When orthorhombic NbO₅Ta (Pmn2₁) is calculated with PBEsol, the energy of mixing ΔE_mix (reference states: Ta₂O₅ and Nb₂O₅, both in space group Pmmn) is 1.029 meV per atom.